First-principles data

At the r²SCAN+U level, a neutral O vacancy in Na4Mn2Si3O10 (space group C2/c) (O-rich) shows a defect formation energy of 5.89 eV. At the r²SCAN level, HgAg2SiSeS3 (space group Cm, no. 8) shows a density of 5.57 g/cm³, an energy above competing phases of 29 meV/atom and a cohesive energy of 3.16 eV/atom. At the r²SCAN level, AlAuZn2S4 (space group I-42m, no. 121) shows a density of 4.97 g/cm³, an energy above competing phases of 73 meV/atom and a cohesive energy of 3.55 eV/atom. At the HSEsol level, 3C-SiC shows a calculated least direct gap of 5.70 eV, a density of 3.27 g/cm³ and an energy above competing phases of -311 meV/atom. In the lab, SiC (F-43m) shows a smallest direct gap of 6.0 eV (3C, 298 K) and a density of 3.2 g/cm³ (cubic, 298 K). At the r²SCAN level, MoSc (space group Pm-3m, no. 221) shows a largest atomic moment of 1.36 μB, a magnetisation of 0.00 T, a size of the spin polarisation at Fermi level of 0.00 % and a lead of parallel spins over the best other order of -16 meV per magnetic atom. According to r²SCAN, the NpAc6O12(0001) surface (space group R-3, no. 148) has a surface energy of 0.68 J/m². At the r²SCAN level, the Cu4Hf3Si4(121) surface (space group Immm, no. 71) shows a surface energy of 1.51 J/m². According to r²SCAN+rVV10, the NiGa3N20O56(001) surface (space group P1, no. 1) (remark: may be polar) has a surface energy of 0.22 J/m². At the the study of adsorption in HSE06+D4 (starting from r²SCAN's structures) level, the TaLiO2(0001) surface (space group P6_3/mmc, no. 194) (slab: large) shows an adsorption energy of H2O by HSE06+D4 of -0.95 eV, an adsorption energy of NH3 by HSE06+D4 of -0.79 eV and an adsorption energy of H2O less that of NH3 by HSE06+D4 of -0.15 eV. According to r²SCAN, the RuMnAs2(10-1) surface (space group P2_1/m, no. 11) (slab: large) has an adsorption energy of CO by r2SCAN of -0.661 eV. At the r²SCAN+rVV10 level, the Al2MgPo4(100) surface (space group I-4, no. 82) (remark: a learned potential puts a cut that couldn't be used 0.05 J/m² lower) shows a semilocal ionisation energy of 5.74 eV and a semilocal electron affinity of 4.17 eV. According to r²SCAN+rVV10, ScSbS3 (space group P2_1/m, no. 11) has a density of 3.76 g/cm³, an energy above competing phases of 48 meV/atom and a cohesive energy of 4.45 eV/atom. At the r²SCAN+rVV10 level, β-ZrI2 shows an energy of formation of -1.04 eV per atom. As measured, ZrI2 (phase not stated) has a formation enthalpy of -259 kJ/mol (298 K). According to r²SCAN, the Ti8O9(130) surface (space group C2/m, no. 12) (remark: perhaps lowered by a distortion) has a surface energy of 1.59 J/m². At the r²SCAN level, Sc4RuCu3 (space group Im-3m) shows a bulk modulus of 110 GPa. At the the study of doping limits (r²SCAN, against HSE06's band edges) level, Zr2N2Se (space group P6_3/mmc, no. 194) shows a n-type doping limit below the conduction-band bottom of -1.42 eV and a p-type doping limit above the valence-band top of -0.05 eV.